With HISS, we obtain for P on Si's site with added H near the interface of nitrided SiO2 on the polar faces of 4H-SiC (3.3 Å into the 4H-SiC from interface 1, the Si face, (0001), of 4H-SiC against nitrided SiO2) (remark: one site in one model; shallow levels aren't counted; the passivant doesn't stay bonded at the defect; its depth differs with its charge) a lowest-formation-energy charge state with the Fermi level at the valence band edge of 4H-SiC of 2 e and an equilibrium defect charge with E_F aligned to the bottom of the conduction band of 4H-SiC of 0.00 e.